First-principles data

| crystal | symmetry | case | observed | functional | remark | E_f [eV/atom] |
|---|---|---|---|---|---|---|
| La2PbRu2Si | P4mm | - | - | DFT-PBEsol | - | -0.49 |
| HgSe2Sn | Cm | - | - | DFT (r2SCAN) | - | -0.20 |
| Pb2SSeSn2Te2 | R3m | - | - | DFT-PBEsol | - | -0.40 |
| Co2GePSr | Cm | - | - | DFT (LDA) | doubtful: it includes the strain energy of another functional's geometry | -0.74 |
| Mn4NiTa5 | P4/mmm | - | - | DFT (LDA) | - | -0.22 |
| CuMnSc4Se8 | R3m | - | - | hybrid DFT (HSE06) | - | -1.50 |
| CoCu4Hf | F-43m | - | - | DFT (r2SCAN) | doubtful | -0.08 |
| MnNi4Sb3Y2 | P-4m2 | - | - | DFT (r2SCAN) | - | -0.65 |
| S5SeZn6 | P31m | - | - | vdW-DF-cx | doubtful: it includes the strain energy of another functional's geometry | -0.93 |
| Al6CuNiPt2 | Amm2 | - | - | PET-OMat-S (machine-learned potential) | - | -0.56 |
| NTi | P6_3/mmc | - | NTi (fcc, Fm-3m): formation enthalpy = -338 kJ/mol | SCAN+rVV10 | - | -1.82 |
| Cr2GeMo | Ama2 | - | - | MACE-MPA-0 (machine-learned potential) | - | -0.06 |
| Ag2Li7 | P-31m | - | - | BEEF-vdW | - | -0.10 |
| F5SbSn | P1 | - | - | OFR2 | doubtful: it includes the strain energy of another functional's geometry | -2.21 |
| Cr2CuPt | P4/mmm | - | - | PET-OMat-S (machine-learned potential) | - | 0.08 |
| Na2InAlSe4 | I-4 | - | - | DFT (r2SCAN) | - | -1.12 |
| VIrCoGe | P4mm | - | - | TM | - | -0.21 |
| AlIr3 | I4/mcm | - | - | MACE-MPA-0 (machine-learned potential) | - | -0.36 |
| Ag9NiTa2 | I4/mmm | I4/mmm configuration, 56% heteroatomic pairs | - | DFT (r2SCAN) | - | 0.34 |
| CCuNO | Cm | - | - | rVV10 | - | -0.33 |
| Hf4NiPd7Zn4 | P-43m | - | - | hybrid DFT (HSE06) | - | -0.73 |
| Re3S3Se2Te | P3m1 | - | - | rev-vdW-DF2 | - | -0.18 |
| Ba2CoNi3P8 | P-4m2 | - | - | DFT (r2SCAN) | - | -0.74 |
| AgHfZn2 | Fm-3m | - | - | WC | - | -0.11 |